Crystal, Space group, Theory, Remark, Result
ZrTiNO, R3m, rev-vdW-DF2, -, density of states within about 0.4 eV of the Fermi level 0.417 states/eV per atom
MgZnCd3O5, Cm, PBE+D3, doubtful: it includes the strain energy of another functional's geometry, formation energy -1.40 eV/atom